Computed values

GaB2NSb2 [P3m1] was studied in SevenNet-0 (machine-learned potential), where its formation energy equals 0.13 eV per atom.
W2MoSe6 [P-6m2] (-1.5% biaxial strain in the (0001) plane) was studied in GW (G₀W₀@HSE06), where its calculated smallest direct gap equals 2.282 eV.
Ti₂TaNbCu₂Al₁₀ [I4/mmm] was studied in hybrid DFT (HSE06), where its bulk modulus equals 121 GPa.
Within hybrid DFT (HSE06), K2HfPoO6 [Fm-3m] is found to have a calculated smallest direct gap of 2.394 eV.
Rb$_2$BaCd$_2$Se$_4$ [C2/m] was studied in WC (remark: doubtful: it includes the strain energy of another functional's geometry), where its formation energy equals -1.13 eV per atom.
Within DFT (PBEsol), CoAg$_4$Ni$_3$ [Pm] (remark: doubtful) is found to have a net magnetic moment of 0.00 μB per atom.
La$_4$SbAs$_2$Te [P2/m] was studied in DFT (r2SCAN), where its calculated band gap equals 0.00 eV.
Within r²SCAN+rVV10, CdI$_3$ [C2] (under biaxial strain of +2.4% in the (100) plane, other dimensions fixed) is found to have a calculated band gap of 2.20 eV.